Calculations on ordered Mo2.5W0.5Ru2 (space group P4/mmm) with r2SCAN (remark: doubtful: the cell is unstable against strain in DFT) yield a c11 of 257.7 GPa, a c12 of 381.5 GPa, a c13 of 209.7 GPa, a c33 of 385.7 GPa and a c44 of 106.5 GPa. With mBJ, we obtain for Ag3AsSe3 (space group R3c) ((0001) biaxial strain, ε = -0.75%) a computed electronic band gap of 1.10 eV. Calculations on LiNbS2 (space group P-6m2) with HSE06 yield a computed direct gap E_g,dir of 1.709 eV, a c11 of 204.5 GPa, a c12 of 50.06 GPa, a c13 of 32.17 GPa, a c33 of 178.1 GPa and a c44 of 0.22 GPa. With PET-OMat-S (machine-learned potential), we obtain for Li3BiSe4 (space group I-42m) a lowest q = 0 optical phonon frequency ν_opt (minus sign if imaginary) of 46.38 cm^-1. With r2SCAN, we obtain for ordered RhAl1.5In1.5 (space group Pmc21) (at p = 6 GPa) a lattice parameter a of 7.883 angstrom, a lattice parameter b of 5.076 angstrom, a unit-cell parameter c of 6.962 angstrom, a mass per unit volume of 7.525 g/cm³, a mean nearest-neighbour distance of 2.565 angstrom and a shortest In–neighbor distance in the first coordination shell of 2.667 angstrom. Calculations on B1 InN with r2SCAN yield a c44 of 134.4 GPa, a Poisson's ratio (Voigt–Reuss–Hill average) of 0.254, a longitudinal acoustic velocity (polycrystalline average) of 6.264 km/s, a v_t (polycrystal) of 3.597 km/s and a Debye characteristic temperature from elastic data of 510.3 K. Experiment gives InN (P63mc) a Debye temperature of 674 K (300 K). Calculations on AuCuZn4 (space group C2/m) with r2SCAN yield a computed electronic band gap of 0.00 eV. Calculations on ordered GaSb0.25As0.75 (space group Cm) with LDA yield a formation energy of -0.24 eV atom⁻¹. Calculations on ordered Sn0.2Ge0.2Si0.6 (space group Imm2) with PBEsol yield a formation energy of 0.09 eV atom⁻¹. Calculations on TbInS2 (space group R-3m) with PBEsol yield a net magnetization of 1.50 μB per atom. Calculations on Na2CN2 (space group C2/m) ((001) biaxial strain, ε = -1%) with r2SCAN yield an orientationally averaged effective hole mass (harmonic average) of 2.299 m₀, an energy difference ΔE with respect to the unstrained lattice of 0.573 meV per atom and an average in-plane stress (tensile positive) of -0.851 GPa. With r2SCAN, we obtain for IrPtNi2Al4 (space group R-3m) a c33 of 340.6 GPa, a c44 of 53.61 GPa, a Poisson's ratio (Voigt–Reuss–Hill average) of 0.360, a longitudinal acoustic velocity (polycrystalline average) of 5.338 km/s, a v_t (polycrystal) of 2.494 km/s and a Debye characteristic temperature from elastic data of 355.7 K. With PBEsol, we obtain for RbNa2Li3P2 (space group R-3m) a B_0 of 22 GPa. Calculations on Ga6SeTe8 (space group P3m1) with HSE06 yield a computed electronic band gap of 0.00 eV. Calculations on Ti2W5 (space group C2/m) with r2SCAN yield a formation energy of -0.03 eV atom⁻¹. Calculations on IrCo3Ni4Ge4 (space group P3m1) with rMS-RPBEl yield a density of states within about 0.4 eV of the Fermi energy of 0.608 states/eV per atom, a DOS spin polarization near E_F of -19.48 % and a max. atomic spin moment m_s of 1.343 μB.